With SCAN, we obtain for W2S3Se [Pm] a calculated smallest direct gap of 1.675 eV. With HSE06@PBE, we obtain for CaCdBr4 [P2/m] a calculated smallest direct gap of 4.138 eV.